DFT results

## Sn8TeSe7 in Cm
r2SCAN+rVV10 results
remark: doubtful
electron band mass: 0.24 m_0

## V3SnO8 in P2, +2.25% biaxial strain in the (100) plane
rSCAN results
DOS within ~0.4 eV of EF: 0.308 states/eV per atom
spin polarization near EF: 99.69 %
largest single-site spin moment (m_max): 1.224 μB

## tetragonal Ir₂PtAl₃ in P4/mmm
HSE06 hybrid DFT results
average volume per atom: 13.8 Å3/atom

## tetragonal VCr₇ in I4/mmm, at 6 GPa
r2SCAN meta-GGA results
calculated energy gap: 0.00 eV

## orthorhombic BaBiCuTe₃ in Cmcm
r2SCAN meta-GGA results
photon energy at which the absorption coefficient reaches 10 μm⁻¹: 1.647 eV
spectral reflectance at 589 nm: 43.53 %
n(589 nm): 4.591
k (589 nm): 1.123
n(193 nm): 1.178
k (193 nm): 1.837

## triclinic C₆H₁₆Al₂Cl₄N₂ in P1̄, +1% uniaxial strain along [010]
HSE06+D3 results
distance from chlorine to the furthest atom in its first coordination sphere: 2.115 angstrom

## rhombohedral Sr₃Ca₅Ni₂S₁₂ in R32, -0.8% biaxial strain in the (11-20) plane
r2SCAN meta-GGA results
electron band mass: 0.56 m_0

## tetragonal Pu₃Si₂ in P4/mbm
DFT (PBEsol) results
unit-cell parameter a: 7.319 angstrom
volumetric mass density: 12.14 g/cm3
mean nearest-neighbour distance: 2.710 angstrom
experiment: a = 7.506, c = 4.064 Å (tetragonal), density = 11.33 g/cm³ (tetragonal)

## MnPtCu2 in P4/mmm, at 7.5 GPa
PBEsol+SOC results
magnetic moment per atom: 1.12 μB per atom

## CeLi2In in Fm-3m
DFT (PBEsol) results
remark: doubtful
DOS within ~0.2 eV of EF: 3.555 states/eV per atom

## chalcopyrite MgGeP₂
MGGAC results
photon energy at which the absorption coefficient reaches 10 μm⁻¹: 3.127 eV
spectral reflectance at 589 nm: 24.43 %
n(589 nm): 2.955
k (589 nm): 0.000
n(193 nm): 2.091
k (193 nm): 2.446

## trigonal Fe₂Al in P3̄m1
WC results
DOS within ~0.2 eV of EF: 0.574 states/eV per atom
mean carrier speed at the Fermi energy: 4.464 10⁵ m/s
spin polarization near EF: -16.89 %
largest single-site spin moment (m_max): 2.205 μB